Q: What does AM05 give for MgV₂O₆ in C2/m?
A: The formation energy is -2.57 eV atom⁻¹.
In experiments on it, the formation enthalpy is -2202 kJ/mol (298 K).

Q: What does DFT (PBEsol) give for HgCd₅S₄Te₂ in R3 (remark: without LO-TO splitting)?
A: The highest-frequency Γ mode without LO–TO splitting is 275 cm^-1.

Task: estimate the r2SCAN meta-GGA result for AuInTe₄ in C2/m ((001) plane strained biaxially by -3%).
Answer: lowest Γ-point phonon frequency excluding acoustic modes (imaginary reported as negative) 42.95 cm^-1

Task: estimate the DFT (PBEsol) result for Cs₂MgPbSe₄ in I4̄2m (remark: doubtful).
Answer: average ε_∞ 6.021 and n_∞ (orientational average) 2.454

Q: What does DFT (PBEsol) give for AlSc₄InN₆ in P3m1 (remark: doubtful)?
A: The static relative permittivity is 44.1.

Task: estimate the DFT (PBEsol) result for BeAg₂I₂Br₂ in Fmm2.
Answer: polycrystalline shear wave velocity 1.123 km s⁻¹ and θ_D from elastic constants 120.1 K

Q: What does optB88-vdW give for Fr₄CuBr₃ in Cmmm?
A: The volume is 50.0 Å³ per atom.

Q: What does DFT (PBEsol) give for BeZnSnSiAs₄ in I4̄?
A: The volume is 21.7 Å³ per atom.